TiNbInC (space group P$\bar{3}$m1, no. 164) (using the HfNbInC cell parameters) was studied in DFT (PBEsol), where its density of states within about 0.2 eV of the Fermi level equals 0.359 states/eV per atom, its shear modulus (Hill average) equals 86.09 GPa, its Young's modulus (Hill average) equals 202.2 GPa, its elastic constant C11 equals 237.3 GPa, its elastic constant C12 equals 43.73 GPa and its elastic constant C13 equals 44.63 GPa.
Ru2Hf2C3 (space group C2/m) was studied in DFT (PBEsol), where its density of states within about 0.2 eV of the Fermi level equals 0.506 states/eV per atom.
Ti$_{3}$AuIn$_{2}$ (space group P4/mmm, no. 123) (+1.5% (001) biaxial strain) was studied in rSCAN, where its density of states within about 0.2 eV of the Fermi level equals 0.865 states/eV per atom.
Within rev-vdW-DF2, ZrSnSe$_{2}$Te$_{2}$ (space group P$\bar{3}$m1, no. 164) (ε$_{biax}$ = +3% in the (0001) plane, all other strains zero) is found to have a density of states within about 0.2 eV of the Fermi level of 0.323 states/eV per atom, an energy relative to the unstrained cell of 15.52 meV/atom and a mean in-plane stress, positive in tension of 2.732 GPa.